Formula  Space group  Functional  Remark  Energy of mixing from PdPb4 and AgPb4 in the Ccce structure [meV/atom]
AgPdPb<sub>8</sub>  C222, #21  OFR2  doubtful: it includes the strain energy of another functional's geometry  -4.066